Crystal & Case & Theory & Remark & min E$_{seg}$ vs. interstitial solute in bulk Mo (E$_{seg}$ < 0: segregation favored) [eV] \\
\hline
B at the Σ3 (110) twist grain boundary in bcc Mo & one solute atom per 0.84 nm² & DFT-PBEsol & the same calculation in r2SCAN missed its lab check & -1.24 \\